Within PBEsol, antipolar HfO2 (orthorhombic, Pbca, No. 61) with cation-site occupancies of 3.12% Al and 3.12% Y and a compensating O-site vacancy fraction of 1.56% (zero external stress, random alloy modelled by one Hf30AlYO63 SQS) (remark: not checked against measurements) is found to have a shortest pseudocubic lattice parameter of 4.996 Å, an intermediate pseudocubic lattice parameter of 5.056 Å and a longest edge of the pseudocubic cell of 5.212 Å.
Within r2SCAN+rVV10, monoclinic (P21/c) ZrO2 with Al on 6.25% of the cation sites and Cl on 3.12% of the anion sites (stress-free, one quasi-random Zr30Al2O62Cl2 cell) (remark: not checked against measurements) is found to have a shortest pseudocubic lattice parameter of 5.156 Å, an intermediate pseudocubic lattice parameter of 5.162 Å and a longest edge of the pseudocubic cell of 5.391 Å.
Gd-doped antipolar orthorhombic Pbca Hf0.5Zr0.5O2 with 12.5% Gd on the cation sites and 3.12% charge-compensating O vacancies on the O sites (Hf14Zr14Gd4O62 SQS supercell, one configuration, matched to the polar phase's (001) plane at -2% biaxial strain, own lowest-energy orientation) was studied in LDA (remark: not checked against measurements), where its shortest pseudocubic lattice parameter equals 4.943 Å, its intermediate pseudocubic lattice parameter equals 5.102 Å and its longest edge of the pseudocubic cell equals 5.248 Å.
Within PBEsol, Sc-doped antipolar orthorhombic Pbca HfO2 with 6.25% Sc on the cation sites and 1.56% charge-compensating O vacancies on the O sites (Hf30Sc2O63 SQS supercell, one configuration, matched to the polar phase's (001) plane at +3% biaxial strain, own lowest-energy orientation) (remark: not checked against measurements) is found to have a shortest pseudocubic lattice parameter of 4.878 Å, an intermediate pseudocubic lattice parameter of 5.168 Å and a longest edge of the pseudocubic cell of 5.378 Å.
antipolar orthorhombic (Pbca) ZrO2 with La on 9.38% of the cation sites and V on 9.38% of the cation sites (stress-free, one quasi-random Zr26La3V3O64 cell) was studied in PBEsol (remark: not checked against measurements), where its shortest pseudocubic lattice parameter equals 5.055 Å, its intermediate pseudocubic lattice parameter equals 5.108 Å and its longest edge of the pseudocubic cell equals 5.274 Å.
Within PBEsol, antipolar orthorhombic (Pbca) ZrO2 with Nd on 6.25% of the cation sites and compensating vacancies on 1.56% of the O sites (clamped to the polar phase's (001) plane at -2% biaxial strain, in its own lowest orientation, one quasi-random Zr30Nd2O63 cell) (remark: not checked against measurements) is found to have a shortest pseudocubic lattice parameter of 4.972 Å, an intermediate pseudocubic lattice parameter of 5.173 Å and a longest edge of the pseudocubic cell of 5.281 Å.
P42/nmc-phase HfO2 whose cation sites are 18.8% Tb and whose O sites are 4.69% vacant, the vacancies compensating the dopant (zero external stress, random alloy modelled by one Hf26Tb6O61 SQS) was studied in HSE06 (remark: not checked against measurements; the tetragonal cell is distorted, and is tetragonal only on average; nearer to cubic than to tetragonal), where its shortest pseudocubic lattice parameter equals 5.137 Å, its intermediate pseudocubic lattice parameter equals 5.143 Å and its longest edge of the pseudocubic cell equals 5.149 Å.
monoclinic (P21/c) ZrO2 with Al on 6.25% of cation sites and H on 3.12% of anion sites (zero external stress, random alloy modelled by one Zr30Al2O62H2 SQS) was studied in r2SCAN+rVV10 (remark: not checked against measurements), where its shortest pseudocubic lattice parameter equals 5.137 Å, its intermediate pseudocubic lattice parameter equals 5.181 Å and its longest edge of the pseudocubic cell equals 5.290 Å.
Within PBEsol, Ca-doped antipolar orthorhombic Pbca Hf0.75Zr0.25O2 with 6.25% Ca on the cation sites and 3.12% charge-compensating O vacancies on the O sites (zero external stress, random alloy modelled by one Hf23Zr7Ca2O62 SQS) (remark: not checked against measurements) is found to have a shortest pseudocubic lattice parameter of 4.999 Å, an intermediate pseudocubic lattice parameter of 5.090 Å and a longest edge of the pseudocubic cell of 5.242 Å.
antipolar orthorhombic (Pbca) HfO2 with Al on 6.25% of the cation sites and W on 3.12% of the cation sites (stress-free, one quasi-random Hf29Al2WO64 cell) was studied in PBEsol (remark: not checked against measurements), where its shortest pseudocubic lattice parameter equals 4.963 Å, its intermediate pseudocubic lattice parameter equals 5.028 Å and its longest edge of the pseudocubic cell equals 5.190 Å.
Within r2SCAN, Y-doped antipolar orthorhombic Pbca HfO2 with 6.25% Y on the cation sites and 1.56% charge-compensating O vacancies on the O sites (Hf30Y2O63 SQS supercell, one configuration, matched to the polar phase's (111) plane at 0% biaxial strain, own lowest-energy orientation) (remark: not checked against measurements) is found to have a shortest pseudocubic lattice parameter of 5.053 Å, an intermediate pseudocubic lattice parameter of 5.085 Å and a longest edge of the pseudocubic cell of 5.239 Å.
Within PBEsol, (Al, V)-codoped t-ZrO2 (P42/nmc) with dopants on 3.12% and 3.12% of cation sites, respectively (zero external stress, random alloy modelled by one Zr30AlVO64 SQS) (remark: not checked against measurements) is found to have a shortest pseudocubic lattice parameter of 5.058 Å, an intermediate pseudocubic lattice parameter of 5.064 Å and a longest edge of the pseudocubic cell of 5.175 Å.